Computed values

LiBaSb (space group P4/nmm) | r²SCAN | formation energy per atom: -1.2 eV/atom